Calculated properties

HSE06 + SOC run on In-on-Si defect in atomic layer 3 (site 1, next to 4 Si atoms) of the Si/amorphous Ti0.33Si0.67 junction, sample 2 finished: segregation energy relative to the bulk = -0.511 eV, change in electron Schottky barrier height = 0.316 eV
r2SCAN (VASP, relaxed) run on As-on-Si defect in atomic layer 4 (site 1, next to 4 Si atoms) of the Si/amorphous Mo0.33Si0.67 junction, sample 1 finished: segregation energy relative to the bulk = -0.375 eV, change in electron Schottky barrier height = -0.616 eV, volume increase due to the dopant = 3.47 Å3
r2SCAN (VASP, relaxed) run on sample 14 of the a-Ti0.50(Si,Ge)0.50/Si0.5Ge0.5 contact stack with Se-for-Si substitution at film site 4 (next to 4 Ti and 2 Ge) finished: segregation energy relative to the bulk = -2.17 eV, change in electron Schottky barrier height = 0.0981 eV, volume increase due to the dopant = 5.37 Å3
PET-MAD (a learned potential, unrelaxed) run on sulfur dopant occupying silicon site 6 (surrounded by 5 Ti, 1 Ge and 1 Si) in the film of an a-Ti0.50(Si,Ge)0.50-on-Si0.5Ge0.5 contact (wide sample 5) finished: segregation energy relative to the bulk = -2.24 eV
r2SCAN (VASP, relaxed) run on substitutional In on Si site 1 (2 Ge and 2 Si neighbors) in layer 3 of the a-Ti0.50(Si,Ge)0.50/Si0.5Ge0.5 interface (sample 10) finished: segregation energy relative to the bulk = -0.478 eV, change in electron Schottky barrier height = 0.358 eV, volume increase due to the dopant = 2.57 Å3
PET-MAD (a learned potential, unrelaxed) run on Ga for Si in plane 2 (site 3, with 2 Ge and 2 Si as neighbours) at a contact of amorphous Ti0.50(Si,Ge)0.50 on Si0.5Ge0.5, wide sample 6 finished: segregation energy relative to the bulk = -0.0157 eV
HSE06 + SOC run on substitutional As on Si site 1 (1 Ge and 3 Si neighbors) in layer 5 of the a-Ti0.50(Si,Ge)0.50/Si0.5Ge0.5 interface (sample 4) finished: segregation energy relative to the bulk = -0.433 eV, change in electron Schottky barrier height = -0.736 eV
PET-MAD (a learned potential, unrelaxed) run on Al in a void of the film (site 1, with 2 Ti and 6 Si as neighbours) at a contact of amorphous Ti0.50Si0.50 on Si, wide sample 3 finished: segregation energy relative to the bulk = 0.807 eV
r2SCAN (VASP, relaxed) run on Al replacing Ge in layer 2 at an amorphous Ti0.33(Si,Ge)0.67 contact to Si0.5Ge0.5 (sample 4, site 4, nearest neighbours: 1 Ti, 3 Ge, 1 Si) finished: segregation energy relative to the bulk = -0.884 eV, change in electron Schottky barrier height = 0.292 eV, volume increase due to the dopant = -0.529 Å3
HSE06 + SOC run on sample 14 of silicon contacted by amorphous Ti0.50Si0.50 with the Si atom at site 4 of plane 2 (adjacent to 3 Ti and 3 Si) replaced by Sb finished: segregation energy relative to the bulk = -0.704 eV, change in electron Schottky barrier height = -0.154 eV
PET-MAD (a learned potential, unrelaxed) run on Sn for Si in the film (site 3, with 7 Ti and 3 Si as neighbours) at a contact of amorphous Ti0.50Si0.50 on Si, sample 14 finished: segregation energy relative to the bulk = 0.797 eV
PET-MAD (a learned potential, unrelaxed) run on Si-site Sb at the junction of amorphous Ti0.50(Si,Ge)0.50 with Si0.5Ge0.5 (wide sample no. 3, plane 5, site no. 3, local environment: 1 Ge, 3 Si) finished: segregation energy relative to the bulk = -0.15 eV
r2SCAN (VASP, relaxed) run on Ga-on-Si defect in atomic layer 3 (site 4, next to 4 Si atoms) of the Si/amorphous Ti0.50Si0.50 junction, sample 14 finished: segregation energy relative to the bulk = -0.881 eV, change in electron Schottky barrier height = 0.297 eV, volume increase due to the dopant = 1.14 Å3
HSE06 + SOC run on P for Si in plane 5 (site 1, with 1 Ge and 3 Si as neighbours) at a contact of amorphous Ti0.62(Si,Ge)0.38 on Si0.5Ge0.5, sample 3 finished: segregation energy relative to the bulk = -0.838 eV, change in electron Schottky barrier height = -0.797 eV
r2SCAN (VASP, relaxed) run on sample 3 of silicon contacted by amorphous Hf0.50Si0.50 with the Si atom at site 1 of plane 2 (adjacent to 1 Hf and 4 Si) replaced by In finished: segregation energy relative to the bulk = -1.25 eV, change in electron Schottky barrier height = 0.170 eV, volume increase due to the dopant = 5.91 Å3
PET-MAD (a learned potential, unrelaxed) run on In for Si in plane 1 (site 3, with 1 Ni and 3 Si as neighbours) at a contact of amorphous Ni0.50Si0.50 on Si, sample 3 finished: segregation energy relative to the bulk = -0.108 eV
r2SCAN (our DFT code, unrelaxed) run on sample 2 of silicon contacted by amorphous Zr0.50Si0.50 with the Si atom at site 2 of plane 2 (adjacent to 1 Zr and 4 Si) replaced by P finished: segregation energy relative to the bulk = -0.477 eV, change in electron Schottky barrier height = -0.252 eV
PET-MAD (a learned potential, unrelaxed) run on interstitial Ga in the amorphous film of an a-Ti0.50Ge0.50/Ge contact (site 2, 1 Ti and 5 Ge neighbors, sample 1) finished: segregation energy relative to the bulk = 1.34 eV
r2SCAN (VASP, relaxed) run on B substituting for Si in the amorphous Ti0.50(Si,Ge)0.50 film of a contact to Si0.5Ge0.5 (sample 12, site 9, 5 Ti and 1 Si neighbors) finished: segregation energy relative to the bulk = 0.337 eV, change in electron Schottky barrier height = 0.00131 eV, volume increase due to the dopant = -0.907 Å3
r2SCAN (VASP, relaxed) run on substitutional In on Si site 2 (2 Ge and 2 Si neighbors) in layer 2 of the a-Ni0.50(Si,Ge)0.50/Si0.5Ge0.5 interface (sample 1) finished: segregation energy relative to the bulk = -0.454 eV, change in electron Schottky barrier height = 0.246 eV, volume increase due to the dopant = 4.55 Å3
HSE06 (our DFT code, unrelaxed) run on Se-on-Si defect in atomic layer 1 (site 1, next to 4 Si atoms) of the Si/amorphous Ni0.50Si0.50 junction, sample 3 finished: segregation energy relative to the bulk = -1.60 eV, change in electron Schottky barrier height = -1.01 eV
PET-MAD (a learned potential, unrelaxed) run on Se_i in the a-Ti0.50Si0.50 layer of a contact to Si (site 2, coordination 1 Ti + 6 Si, wide sample #4) finished: segregation energy relative to the bulk = 1.12 eV
PET-MAD (a learned potential, unrelaxed) run on arsenic interstitial at site 1, 4-fold coordinated by Si, in an amorphous Ti0.33Si0.67 contact layer on silicon (sample 4) finished: segregation energy relative to the bulk = 1.32 eV
r2SCAN (VASP, relaxed) run on B for Si in plane 3 (site 1, with 4 Si as neighbours) at a contact of amorphous Ti0.50Si0.50 on Si, sample 21 finished: segregation energy relative to the bulk = -0.462 eV, change in electron Schottky barrier height = 0.592 eV, volume increase due to the dopant = -12.8 Å3